Computed values

We ran r2SCAN+rVV10 on K2MnHf2Te6 [C2/m] and found that its effective mass of holes in the b direction is 0.44 m_e, its effective hole mass along a direction 2° from the a axis is 0.67 m_e and its effective mass of holes at 2° to the ab-plane normal is 9.8 m_e.
When Lu5Si3B [P63/mcm] is calculated with DFT-r2SCAN, the CIE 1976 lightness is 75, the CIE a* is -1, the b* coordinate in CIELAB colour space is 1 and the C*ab is 1.
We ran r2SCAN+rVV10 on the yttrium indium selenide Y4InSe3 [Cmmm] and found that its plasma frequency is 3.33 eV, its r.m.s. Fermi speed is 5.11 ×10⁵ m/s, its ρλ is 24.3 ×10⁻¹⁶ Ω m², its smallest principal plasma frequency is 2.91 eV, its plasma frequency along the direction where it is highest is 3.69 eV and its ρ0λ along the best axis is 22.0 ×10⁻¹⁶ Ω m².
We ran r2SCAN+rVV10 on C12H9I2N3Pb [Cc] and found that its bulk-to-shear modulus ratio is 3.37, its vl is 2.40 km s⁻¹, its transverse sound velocity is 1.11 km s⁻¹, its Debye velocity is 1.25 km s⁻¹, its ΘD is 158 K and its theoretical minimum κL is 0.46 W/m-K.
When Mg2ZnGa8 intermetallic [P4/mmm] is calculated with DFT-r2SCAN, the absorption cross section per unit volume of a small sphere in water from 400 to 700 nm is 4.4 μm²/μm³ and the absorption cross section per unit volume of a small sphere in water from 700 to 1350 nm is 1.3 μm²/μm³.
We ran DFT-r2SCAN on Hf6NbBi2 intermetallic [P-62m] and found that its main component Vzz of the EFG tensor at Nb is 5.19 ×10²¹ V/m², its EFG asymmetry parameter η at the Nb site is 0.00, its magnitude of CQ(Nb) is 40.2 MHz, its highest pure quadrupole resonance frequency of niobium is 6.70 MHz, its main component Vzz of the EFG tensor at Bi is -1.60 ×10²¹ V/m² and its EFG asymmetry parameter η at the Bi site is 0.00.
We ran r2SCAN shifted to the HSE06 gap on the lithium strontium copper fluoride LiSrCuF6 [P312] and found that its zero-frequency electronic refractive index is 1.54, its high-frequency dielectric constant is 2.36, its 589 nm refractive index is 1.57, its zero-frequency electronic birefringence Δn(0) is 0.006, its 589 nm birefringence is 0.008 and its Abbe value is 26.
We ran DFT-r2SCAN on CrRhIr6 [P4/mmm] and found that its plasma frequency is 5.84 eV, its r.m.s. Fermi speed is 4.76 ×10⁵ m/s, its ρλ is 7.51 ×10⁻¹⁶ Ω m², its smallest principal plasma frequency is 4.34 eV, its plasma frequency along the direction where it is highest is 6.46 eV and its ρ0λ along the best axis is 6.30 ×10⁻¹⁶ Ω m².